amorphous InGaZnO4, O atom (bonded to 2 In and 1 Ga; 1.77 Å from the defect) at an O vacancy holding one H (charge -1; as H on metal; the missing O was bonded to 3 In; nearest metals In at 1.9 Å, In at 2.0 Å, In at 2.2 Å, Zn at 3.0 Å and In at 3.1 Å)
functional: r2SCAN
remark: such values missed their lab check; a learned potential made the glass; it may ionize in a larger cell; metals trap two of the electrons, and in HSE06 such forms are almost never as stable as charge +1
¹⁷O quadrupolar coupling constant C_Q: -3.83 MHz
quadrupolar asymmetry: 0.71